Simulation summary

formula; symmetry; case; functional; calculated bandgap energy [eV]
Mg2PtPd3; Cmmm; (100) surface, 8.0 Å film; v2-sregTM; 0.00